Computed values

We ran r2SCAN on TiCuZnIn (F-43m) and found that its mean atomic volume is 15.7 Å3/atom.

When PbZnSe2 (I-42d) is calculated with PBEsol, the mean atomic volume is 25.6 Å3/atom.